Computed values

HSE06 run on Ti6WMoC4 (R3m, rhombohedral) finished: formation energy = -0.6 eV per atom
MS-PBEl run on Pb3CdSn2Te6 (Amm2, orthorhombic) finished: formation energy = -0.3 eV per atom
PET-OMat-S (machine-learned potential) run on Hf3TiRh4Sb4 (P-43m, cubic) finished: formation energy = -0.9 eV per atom
PET-OMat-S (machine-learned potential) run on TaNbPd2 (P4/mmm, tetragonal) finished: formation energy = -0.3 eV per atom